DFT results

one adsorbed W atom on an Cu(110) substrate was studied in transition-state theory on RPBE with r2SCAN+rVV10's prefactor (remark: the same calculation in r2SCAN+rVV10 missed its lab check on barriers; the adatom is metastable, as it's lower once it enters or rearranges the surface; functionals disagree on its spin), where its rate constant k_hop(25 °C) per path, second easiest direction equals 1.5e-15 s⁻¹, its rate constant k_hop(100 °C) per path, second easiest direction equals 4.7e-10 s⁻¹, its rate constant k_hop(250 °C) per path, second easiest direction equals 0.00086 s⁻¹ and its rate constant k_hop(400 °C) per path, second easiest direction equals 2.6 s⁻¹.
Within transition-state theory on r2SCAN+rVV10 with PBEsol's prefactor, a single Ir adatom on W(211) (remark: this method missed its lab check on barriers; the program warned about an electronic state; the slab's magnetism may be an artefact) is found to have a rate constant k_hop(25 °C) per path, second easiest direction of 1.7e-14 s⁻¹, a rate constant k_hop(100 °C) per path, second easiest direction of 2.7e-09 s⁻¹, a rate constant k_hop(250 °C) per path, second easiest direction of 0.0021 s⁻¹ and a rate constant k_hop(400 °C) per path, second easiest direction of 4.0 s⁻¹.
an isolated Cl adatom on the bare AlN(10-10) surface was studied in transition-state theory on rev-vdW-DF2 with r2SCAN+rVV10's prefactor (remark: the same calculation in r2SCAN+rVV10 missed its lab check on barriers), where its rate constant k_hop(25 °C) per path, second easiest direction equals 2.5e-13 s⁻¹, its rate constant k_hop(100 °C) per path, second easiest direction equals 3.1e-08 s⁻¹, its rate constant k_hop(250 °C) per path, second easiest direction equals 0.020 s⁻¹ and its rate constant k_hop(400 °C) per path, second easiest direction equals 33 s⁻¹.